When the In–vacancy pair moving on the Be sublattice in wurtzite beryllium oxide (q = -1) is calculated with RPA+ on r2SCAN's orbitals (remark: this method missed its lab check), the migration energy barrier Em within the (0 0 1) plane is 2.19 eV.

We ran HSE06 on C interstitial migration in zinc-blende gallium arsenide in F-43m (q = 0, unpaired electrons: 2) (remark: The search reached its limit of time before it had tried every likely hop, so a lower path is likelier than usual; If the spin changes on the way, to 0 unpaired electrons, the barrier in r2SCAN could be as low as 0.86 eV; If the spin changes on the way, to 0 unpaired electrons, the barrier in HSE06 could be as low as 0.87 eV) and found that its migration barrier for 3D diffusion is 1.12 eV.

We ran r2SCAN on a learned potential's paths on Ca diffusion via vacancies in orthorhombic CaSnO3 (calcium stannate) in Pnma (ion charge: 2, path: the easiest) and found that its migration energy barrier is 2.99 eV.

When N interstitial migration in tetragonal zirconia in P4_2/nmc (q = +3) is calculated with r2SCAN (remark: The lowest form's or the saddle's largest moves, in the smaller cell and then in HSE06, add up to over 0.8 Å, so HSE06's value is less sure), the migration barrier for 3D diffusion is 0.93 eV.

When Ga interstitial migration in ordered zinc-blende SiGe (q = +1) is calculated with r2SCAN, the activation energy for 3D migration is 1.42 eV.

We ran HSE06 on Na interstitial migration in corundum alumina in R-3c (q = +1) and found that its 2D migration barrier in the (0 0 1) plane is 2.59 eV.

When Si migration by the interstitial mechanism in LiTaO3 in R3c (rhombohedral, charge +4) is calculated with HSE06, the migration barrier for 3D diffusion is 2.39 eV.

When the F–vacancy pair moving on the O sublattice in hexagonal lanthanum oxide in P-3m1 (q = +3) is calculated with r2SCAN (remark: The guest and the vacancy have formal charges of one sign, so they may repel, and be kept together only by the definition), the 2D migration barrier in the (0 0 1) plane is 0.65 eV, the highest TS energy among impurity hops is 0.50 eV and the upper limit of the migration energy for three-dimensional diffusion is 0.74 eV.

We ran r2SCAN on P interstitial migration in ordered zinc-blende InGaAs2 (q = +1) and found that its migration energy barrier Em within the (0 0 1) plane is 0.84 eV.

When P interstitial migration in zircon-type hafnium silicate in I4_1/amd (q = -1) is calculated with HSE06, the Em along [0 0 1] is 1.01 eV.

When Pd interstitial migration in fluorite-type calcium fluoride in Fm-3m (q = 0) is calculated with r2SCAN, the migration barrier for 3D diffusion is 0.77 eV.

When Mg migration by the vacancy mechanism in Sc2O3 (bixbyite, on Sc's site, paired with a vacancy of Sc, charge -4) is calculated with HSE06 (remark: The guest and the vacancy have formal charges of one sign, so they may repel, and be kept together only by the definition; this method missed its lab check), the activation energy for 3D migration is 2.37 eV.

When H interstitial migration in orthorhombic yttrium fluoride (q = -1) is calculated with RPA+ on HSE06's orbitals (remark: this method missed its lab check), the activation energy for 3D migration is 0.43 eV.

We ran r2SCAN on the Mg–vacancy pair moving on the Rh sublattice in fcc rhodium in Fm-3m and found that its migration barrier for 3D diffusion is 1.90 eV, its highest TS energy among impurity hops is 0.67 eV, its diffusion activation energy is 3.69 eV, its single-vacancy formation energy is 1.81 eV and its dopant–vacancy binding energy (positive for a bound pair) is 0.01 eV.

We ran r2SCAN on a learned potential's paths on Cu interstitial migration in beta-brass (CuZn) in Pm-3m (path: the easiest) and found that its migration energy barrier is 0.13 eV.

When Au interstitial migration in zinc-blende ZnS in F-43m (q = +1) is calculated with r2SCAN, the migration barrier for 3D diffusion is 0.73 eV.